According to r2SCAN ΔSCF on r2SCAN+rVV10 geometries, a C atom (in C8H25HfN4; bonded to 3 H and N; C-N 1.46 Å; one of 2 alike) of reacted Hf(NMe2)4 (turned into C8H25HfN4 (with H from the slab, on O)) on Si0.5Ge0.5(100), with OH on each dimer's Si and H on its Ge, on alternate sides of the row (coverage 0.82 per nm²) (remark: not checked against measurements; one random arrangement of the alloy; other products may be lower) has a C 1s CLS referenced to C bonded to 3 H and N in free Hf(NMe2)4, average of 8 like atoms of -1.33 eV, a ground-state (initial-state) contribution to the C 1s binding-energy shift relative to C bonded to 3 H and N in gaseous Hf(NMe2)4, averaged over 8 such atoms of -0.19 eV and a screening contribution to the C 1s CLS relative to gas-phase TDMAHf (C bonded to 3 H and N, averaged over 8 such atoms) of -1.14 eV.

At the r2SCAN+rVV10 level, ZrO2:(Y,H) in the polar Pca2₁ phase, 3.12% cation-site Y and 1.56% anion-site H (unstressed, a single quasi-random Zr31YO63H supercell, uniform P reversal in which polar and spacer layers trade places) shows a volume per cation site (TS) of 34.14 Å^3 and a calculated Eg (at the transition state) of 4.53 eV.

At the ωB97X-D3(BJ) level, the product-complex minimum on the gas-phase potential energy surface for the protolysis PtF6 + HBr → PtBrF5 + HF (in the S = 1 spin state) shows an interatomic distance R(Pt-F) for the bond cleaved during the reaction of 3.40 Å, a Mayer bond order of the reaction's scissile Pt–F bond of 0.03, an interatomic distance R(H-Br) for the bond cleaved during the reaction of 2.71 Å, a Mayer bond order of the reaction's scissile H–Br bond of 0.00, a Pt–Br distance (bond formed in the reaction) of 2.46 Å and a Pt–Br Mayer BO (bond made in the reaction) of 0.61.

According to r2SCAN with semicore states, an O atom (bonded to 1 In and 2 Ga at 1.82 to 2.17 Å) in In-Ga-Zn oxide (amorphous, 2:3:1 metal atomic ratio) (quenched structure 6, no defects) (remark: such values missed their lab check; a learned potential made the glass) has a nuclear quadrupole coupling constant C_Q of ¹⁷O of 4.95 MHz.

According to B3LYP-D4/C-PCM, the second transition state for cleavage of the Ta–O bond in the Ta2O5 cluster model TaO(OH)2-OTaO(OH)2 by HF2⁻ in water (1 further explicit water, etchant at 1 mol/L, a path on which the metal first binds the new group; at this point: Ta-F forms and H transfer) has a d(Ta–O) for the bond to the leaving group of 1.878 Å, a magnitude of the unstable-mode frequency of 77 cm⁻¹, a length of the forming Ta–F bond of 3.072 Å and an angle between the forming bond and the leaving-group bond of 75 °.

At the transition-state theory with Eckart tunneling on ωB97M-V//ωB97X-D3(BJ) level, the exchange of ligands between VOCl3(g) and SiH3N(CH3)2(g) producing VO(N(CH3)2)Cl2(g) and SiH3Cl(g) (remark: not checked against measurements) shows a log10 of the reaction efficiency k/k_coll at 100 °C in the high-pressure limit of -10.0, a log10 of the reaction efficiency k/k_coll at 200 °C in the high-pressure limit of -9.4, a log10 of the reaction efficiency k/k_coll at 300 °C in the high-pressure limit of -8.9 and a log10 of the reaction efficiency k/k_coll at 400 °C in the high-pressure limit of -8.6.

According to DFT-HSE06, a nearest-neighbor N_O–N_O pair in monoclinic ZnGaInO4 (P2/m, No. 10) (Ga and Zn ordered in rows, charge -1, spin 1/2, on the O site with 2 Ga and 2 Zn at a mean 2.03 Å and the O site with 2 Ga and 2 Zn at a mean 2.03 Å, about C1 symmetry, nucleus: In with 6 O at 2.15 to 2.22 Å, 3.23 Å from the atom with the most spin) (remark: the isotropic part lacks core polarization) has a smallest-magnitude principal component of the indium-115 hyperfine interaction of -25.6 MHz, an intermediate-magnitude principal value of the ¹¹⁵In hyperfine tensor of -25.8 MHz and a ¹¹⁵In HFC tensor principal value of greatest magnitude of -26.4 MHz.

According to DFT-r2SCAN, an O atom (bonded to 3 Ga and 1 Zn; 2.43 Å from the defect) at an O vacancy (charge +2; the missing O was bonded to 3 Ga; nearest metals Ga at 2.6 Å, Ga at 2.7 Å, Ga at 2.8 Å, Ga at 3.0 Å and Ga at 3.4 Å) in amorphous Ga-Zn oxide (Ga:Zn = 5:1) (remark: not checked against measurements; a learned potential made the glass; without the cell's charged background, about 0.2 eV higher per unit of positive charge; with the core hole its sign may differ) has an initial-state contribution to the O 1s binding energy shift from the average over O atoms in the defect-free film of 0.17 eV and an O 1s BE shift (initial state only, same atom, defective minus pristine) of 0.23 eV.

According to DFT-r2SCAN, an O atom (of a hydroxyl; neighbours Zn at 1.94 Å (which has 4 O), Zn at 2.05 Å (6 O); H at 0.975 Å; 0.97 Å from the defect) at interstitial H (charge -1; as a hydroxyl; nearest metals Zn at 2.2 Å, Zn at 2.5 Å, Ga at 2.7 Å, Ga at 2.8 Å and Ga at 3.0 Å) in amorphous Ga-Zn mixed oxide with a molar Ga-to-Zn ratio of 1:1 (remark: such values missed their lab check; a learned potential made the glass; metals trap two of the electrons) has a nuclear quadrupole coupling constant C_Q of ¹⁷O of -4.75 MHz and an EFG tensor asymmetry of 0.66.

According to r2SCAN + Landauer transport, the 7-atomic-layer N-terminated rock-salt TaN(111) interlayer between two C11b-type WSi2(110) slabs (layers named in order from the bottom, domain matching 3:7:3 in surface cells, strain within 3.4%, close-packed rows offset in azimuth by 19° then 19° relative to the preceding layer) (remark: this method missed its lab check on sharp joins of pure metals; an idealized interface; sensitive to the Fermi level; a layer is distorted or partly rebuilt; sensitive to the cell, as the crystal has few channels) has an area-normalized resistance of 40.3 fΩ m² and a ballistic Landauer conductance per unit area of 0.02090 ×10¹⁵ S/m².

At the DFT-r2SCAN level, TiO2 (P42/mnm) (rutile-type structure, in shear on (010) along [001], other stresses relaxed) (remark: past the first instability in r2SCAN) shows a bond distance r_Ti–O (bond with the largest elongation, shear strain 3.5%) of 1.982 Å, a bond distance r_Ti–O (bond with the largest elongation, shear strain 7%) of 1.987 Å, a bond distance r_Ti–O (bond with the largest elongation, shear strain 10.5%) of 1.995 Å, a bond distance r_Ti–O (bond with the largest elongation, shear strain 14%) of 2.005 Å, a bond distance r_Ti–O (bond with the largest elongation, shear strain 17.5%) of 2.019 Å and a bond distance r_Ti–O (bond with the largest elongation, shear strain 21%) of 2.036 Å.

According to DFT-PBEsol, a single Ti adatom on Ru(0001) under 3% of biaxial compression (remark: not checked against measurements) has a ΔE_hop, easy direction of 0.361 eV.

At the rev-vdW-DF2 level, atomic I adsorbed on Si-terminated NbSi2(10-12) precovered with 6.5 Br per nm² (1.53 nm² cell) (remark: the surface itself rearranges) shows a nearest-neighbour I_ads–Si_surf distance of 2.57 Å and a nearest-neighbour I_ads–Nb_surf distance of 2.96 Å.

According to DFT-r2SCAN, a free-standing (100) nanofilm (thickness 3.07 nm) of cubic CoSi (P213, No. 198) (56-atomic-layer slab, both surfaces Co/Si-terminated and cut 1.32 Å above the next Co/Si layer, T = 300 K, transport along the lower-conductance in-plane <100> direction, projected onto atomic spheres) (remark: magnetic here, unlike the bulk, perhaps spuriously; functionals differ widely on its moments) has a relative contribution of atomic layer 55 from the top (cobalt) to the ballistic conductance of 9.8 % and a relative contribution of atomic layer 56 from the top (silicon) to the ballistic conductance of 1.5 %.

At the ωB97M-V/SMD//B3LYP-D4 level, Sn–O bond cleavage in Sn(CH3)2(OH)-OSn(OH)2CH3 (tin-oxo photoresist cluster model) by HCl in aqueous solution (microsolvated by 3 additional H2O, c(preassociated etchant) = 1 mol/L, entering ligand first adds to the metal center) (remark: this method missed its lab check; the vibrations don't confirm a saddle; includes the metal's uptake of water; the metal may hold too few waters; forms with a further bridge, which can be much lower, were left out) shows an electronic energy of the Sn–Cl bond-forming first transition state with respect to the separated reactants of -101.4 kJ mol⁻¹.

At the RPBE//rev-vdW-DF2 level, IrCp(CO)2 adsorbed on Ir(211) precovered with 7.7 O per nm² (1.82 nm² of surface per periodic cell) (remark: the same calculation in rev-vdW-DF2 missed its lab check on clean surfaces; an adsorbed state may be short-lived) shows an energy of adsorption (negative = exothermic) of 0.78 eV.

According to r2SCAN+rVV10, the band of the rock of NH2 bonded to Si (the higher in wavenumber of 2 such; 4 modes per cell) at the reacting site after the step N-MoF5* + N2H4 → N-MoF4(NHNH2)* + HF (earlier: MoF6 binds at N-H and loses F as HF; one surface proton had also moved) on β-Si3N4(0001) (NH2: 6.0 nm⁻², NH: 6.0 nm⁻²) (cell covering 1.5 square nanometres) (remark: such values missed their lab check in r2SCAN+rVV10; the product may have lower forms) has an intensity-weighted ⟨ν̃_harm⟩ of 904 cm⁻¹ and a harmonic wavenumber after deuteration (H → D) of 733 cm⁻¹.

According to DFT-HSE06, interstitial H near the interface of ZrO2/SiO2 on Si(001) (0.4 Å into the amorphous ZrO2 from interface 2, the first interface of SiO2 with ZrO2, bonded to 1 O at charge +1, bonded to 2 Zr at charge -1) (remark: one site in one model; includes a wider rearrangement of the stack; its depth differs with its charge; this method missed its lab check; includes rebonding) has a ΔQ = (Σ mi ΔR_i²)^½ between charge states +1 and -1 of 13.6 amu^½ Å.

At the DFT-r2SCAN level, a single oxygen vacancy near the interface between (100)-oriented orthorhombic HfO2 and the amorphous SiO2 beneath it (1.8 Å into the orthorhombic HfO2 from interface 1, total charge 0, reaction: the O vacancy + H2 → 2 H on its cations) (remark: one path at one site in one model; an end point may not be fully relaxed; more than one step, with one saddle converged; not checked against measurements) shows an ETS relative to neutral site + H2(g) of 0.43 eV.

According to DFT-HSE06, Ca on Hf's site next to Ta on Hf's site in monoclinic HfO2 (P21/c) (charge -2, spin 1/2, about C1 symmetry, nucleus: Ca with 7 O at 2.21 to 2.42 Å, part of the defect, 3.28 Å from the atom with the most spin) has a CQ(⁴³Ca) of -1.54 MHz, an asymmetry parameter of the electric-field-gradient (EFG) tensor of 0.81 and an integrated spin magnetization in the atom's Voronoi volume of 0.000 electrons.

According to r2SCAN with semicore states, an O atom (bonded to 3 In and 1 Ga at 1.85 to 2.51 Å) in amorphous In-Ga mixed oxide with a molar In-to-Ga ratio of 1:1 (quenched structure 6, no defects) (remark: such values missed their lab check; a learned potential made the glass) has a nuclear quadrupole coupling constant C_Q of ¹⁷O of -3.85 MHz.

According to r2SCAN+rVV10, the band of the O-H stretch of hydrogen-bonded OH bonded to Si (the higher in wavenumber of 2 such; one mode per cell) at the reacting site after the step O-SiMe3* + ZrCp(NMe2)3 → O-Zr(C5H5)(NMe2)2* + SiMe3(NMe2) (earlier: SiMe3(NMe2) binds at O-H and loses NMe2 as HNMe2) on α-cristobalite SiO2(101) with a single-silanol density of 4.9 nm⁻² (cell covering 1.6 square nanometres) (remark: not checked against measurements; the product may have lower forms) has an integrated IR absorption intensity per cell, polarised along the surface normal of 17 km/mol.

At the G0W0@ωB97X-D3(BJ)//ωB97X-D3(BJ) level, gaseous BH2(SiMe3) (name: (trimethylsilyl)borane) shows a binding energy of occupied level 1 counted down from the HOMO, degenerate levels counted once of 10.0 eV, a binding energy of occupied level 2 counted down from the HOMO, degenerate levels counted once of 10.9 eV, a binding energy of occupied level 3 counted down from the HOMO, degenerate levels counted once of 12.7 eV, a binding energy of occupied level 4 counted down from the HOMO, degenerate levels counted once of 13.6 eV, a binding energy of occupied level 5 counted down from the HOMO, degenerate levels counted once of 13.9 eV and a binding energy of occupied level 6 counted down from the HOMO, degenerate levels counted once of 14.4 eV.

According to r2SCAN+rVV10, the ligand transfer F* + Si(CH3)3(OCH3) → OCH3* + SiF(CH3)3, which hands OCH3 to a top Zn atom (originally bonded to 4 F and 1 O) on fluorinated (10-10) facet of wurtzite-phase ZnO carrying 11.9 F per square nanometre (simulation cell with a 1.34 nm² cross-section parallel to the surface) (remark: the surface is metastable, as it has a lower form) has an oxygen-zinc distance in the transition-state geometry, for the bond that forms of 2.08 Å, a silicon-fluorine distance in the transition-state geometry, for the bond that forms of 1.85 Å, a silicon-oxygen distance in the transition-state geometry, for the bond that breaks of 2.06 Å, a r‡(F-Zn), shorter of two cleaved bonds of 2.07 Å, a r‡(F-Zn), longer of two cleaved bonds of 3.09 Å and a lower bound on ν‡, the imaginary frequency at the saddle point of 117 cm⁻¹.

According to DFT-r2SCAN, substitutional Ni on the Si site at the C core of the vacancy Frank partial in hexagonal SiC (P63mc, No. 186) (polytype 4H, Burgers vector b = 1/4[0001], line sense ⟨11-20⟩, fault lying in (0001), best core structure located, defects 12.3 Å apart along the core) has a nearest-neighbour distance of Ni in the bulk, charge state -1 of 1.97 Å, a Lowdin charge of Ni, bulk defect in charge state -1 of 1.12 e and a local magnetic moment of Ni in the bulk host, charge state -1 (Hirshfeld partitioning) of 1.58 μB.

According to r2SCAN+rVV10//rev-vdW-DF2, the reaction AlH(CH3)2* → Al(CH3)2* + H* on Al-terminated γ-TiAl(110) precovered with 8.8 Cl per nm² (1.37 nm² of surface per periodic cell) (remark: the same calculation in rev-vdW-DF2 missed its lab check on clean surfaces' barriers; the layer has a lower arrangement that the search missed; the surface itself rearranges; counts from the reactant's rearranged layer; the top may be too high, as its layer is in a higher form than the reactant's; the search may have missed a lower arrangement of the layer; may include a further rebuilding of the surface; the layer is metastable; any barrier to entering the layer is left out; the slab's lower magnetic state isn't used) has an ETS relative to the gas-phase reactant of -0.93 eV.

According to r2SCAN+rVV10, rutile TiO2 with 4 Sb for Ti and 1 Ti vacancy in 12 formula units (lowest arrangement found, stress-free, space group Pmm2, the ideal rutile cell's axes a ≤ b) (remark: not checked against measurements; the rutile cell can't hold a distortion that may lower it; the cell is polar, so this may be a frozen ferroelectric's response; undoped rutile TiO2 comes out much too soft; includes local shifts around the defects) has a P_ionic from formal oxidation states of 6.3 μC/cm².

According to LAK on r2SCAN geometries, a Ga atom (bonded to 4 O at 1.83 to 1.87 Å) (the higher in coupling of 2 such) in amorphous In-Ga mixed oxide with a molar In-to-Ga ratio of 1:2 (quenched structure 6, no defects) (remark: such values missed their lab check; a learned potential made the glass) has a NQCC C_Q for Ga-71 of 15.2 MHz.

According to LAK on r2SCAN geometries, an O atom (bonded to 2 In and 1 Ga; 3.09 Å from the defect) at interstitial H (charge +1; as a hydroxyl; nearest metals Ga at 2.7 Å, In at 2.7 Å, In at 2.8 Å, In at 2.9 Å and In at 3.0 Å) in In-Ga-Zn oxide (amorphous, 4:1:1 metal atomic ratio) (remark: such values missed their lab check; a learned potential made the glass; includes a lasting rearrangement of the glass) has a nuclear quadrupole coupling constant C_Q of ¹⁷O of 5.42 MHz.

At the r2SCAN+rVV10//rev-vdW-DF2 level, cyclo[C(CH3)(SiH2)CHCHCHCH](ads) on HfSi(210) (Si-terminated, axis convention b < c < a) (remark: the same calculation in rev-vdW-DF2 missed its lab check) shows a formation energy referenced to gas-phase CH4, SiH4 and H2 of 5.76 eV.

At the DFT-r2SCAN level, N on O's site with added H near the interface of amorphous Al2O3 on amorphous InGaZnO4 (0.6 Å into the amorphous InGaZnO4 from interface 2) (remark: one site in one model; includes a wider rearrangement of the stack; an unsure charge correction; the passivant doesn't stay bonded at the defect; not checked against measurements) shows an energy required to remove the H atom to a free neutral atom at fixed defect charge +3 of 3.78 eV and an energy required to remove the H atom to a free neutral atom at fixed defect charge +2 of 4.62 eV.

At the ωB97X-D3(BJ) level, the abstraction RhH(CO)4(g) + Br(g) → Rh(CO)4(g) + HBr(g) shows a q_Hirshfeld(Rh) in product 1 of 0.12 e, a Br-H distance (new bond, second product) of 1.42 Å, a Mayer bond order of the second product's new bromine–hydrogen bond of 0.99 and a Hirshfeld charge on Br in the second product of -0.10 e.